With MACE-MPA-0 (machine-learned potential), we obtain for cubic RhFe7 (#225) an energy of formation of 0.1 eV/atom.
With PBEsol+DMFT, we obtain for orthorhombic Cr3Fe (#63) (biaxially strained by -0.8% in the (001) plane) a largest lasting moment of a d shell in the paramagnet of 1.145 μB, a largest instantaneous moment of a d shell of 2.033 μB and a mass enhancement of the quasiparticles of 2.141.
With SevenNet-0 (machine-learned potential), we obtain for Ta6MoCo5 (Immm) (remark: not the ground state) an energy of formation of -0.2 eV/atom.
Calculations on SnC6Si (Amm2) (-1% uniaxial strain along [010]) with r2SCAN+rVV10 yield an energy relative to the unstrained cell of 0.156 meV/atom and a uniaxial stress, positive in tension of -0.236 GPa.
Calculations on C6H11AuCl2S3 (P212121) (+2% uniaxial strain along [001]) with DD-RSH-CAM yield a theoretical smallest direct gap of 6.417 eV.
Calculations on SnWS2Se2 (C2/m) with rVV10 yield a volume of 24 Å³/atom.
With WC, we obtain for beta-lutetium pyrosilicate a hole mass (harmonic mean over directions) of 2.671 m_e.
With PBEsol+DMFT, we obtain for tetragonal CuCo2Al3 (#139) a largest lasting moment of a d shell in the paramagnet of 0.248 μB, a largest instantaneous moment of a d shell of 1.331 μB and a mass enhancement of the quasiparticles of 1.416.